Q: What does DFT (PBE) give for Zn₂SSe (space group P3m1, no. 156) (biaxially strained by -4.5% in the (0001) plane, cell otherwise fixed)?
A: The static k value is 9.

Task: estimate the DFT (LDA) result for BaSrHfTiO₆ (space group Pmm2, no. 25) ((001) in-plane biaxial strain of -4.5%).
Answer: static k value 21